Calculated properties

hexagonal Cs2GeCS in P-6m2, No. 187 was studied in PET-OMAD-S (machine-learned potential) (remark: without LO-TO splitting), where its ω_max(Γ) equals 546 1/cm.

A neutral C vacancy (site 2 of 3) in TiTaNbC3 in Imm2 (30-atom cell) was studied in vdW-DF-cx, where its density of states N(E) averaged over approximately EF ± 0.4 eV equals 0.309 states/eV per atom.

Within PBE, L21 MnAu2Al is found to have a mean atomic volume of 16.4 Å³/atom.

The v_{S}^0 defect (next to 2 Hf and 1 Zr) in monoclinic hafnium zirconium titanium sulfide Hf2ZrTiS8 in P2/m, No. 10 (24-atom supercell, referenced to the pure elements) was studied in PBE+D3(BJ), where its energy of formation equals 3.94 eV.

The Si_{P} defect (next to 4 Nb and 2 Ta) in orthorhombic tantalum niobium phosphide TaNbP2 in Imm2, No. 44 (sublattice concentration 1/18) was studied in PBEsol, where its energy of substitution equals 1.55 eV.

A (110) slab of diamond (C) (5.1 Å thick hydrogen-passivated film) was studied in PBE0@PBE, where its ionisation energy equals 4.46 eV.

Within revPBE, a (010) slab of monoclinic AgCu2Sn intermetallic in P21/m, No. 11 (6.7 Å thin film) is found to have an E_vac − EF of 4.20 eV.

Within PBE, MnP-type NiSi in Pnma is found to have a density of states N(E) averaged over approximately EF ± 0.2 eV of 0.256 states/eV per atom.

The v_{O}^0 defect (next to 2 Ir and 1 Nb) in orthorhombic niobium tungsten iridium oxide NbWIr2O8 in Cmmm, No. 65 (24-atom simulation cell) was studied in optB88-vdW, where its density of states N(E) averaged over approximately EF ± 0.4 eV equals 0.331 states/eV per atom.

monoclinic hafnium zirconium titanium silicide HfZr2TiSi4 in Pm, No. 6 was studied in MACE-MPA-0 (machine-learned potential), where its enthalpy of formation equals -0.86 eV/atom.

trigonal PbSiC2 (11-20) in P3m1, No. 156 (3.4 Å thin film) was studied in LDA, where its surface energy per unit area equals 1.18 J m-2.

Cu substituting for Pd in PdSe in P-3m1 (1 in 18) was studied in SevenNet-0 (machine-learned potential), where its energy of substitution equals 0.43 eV.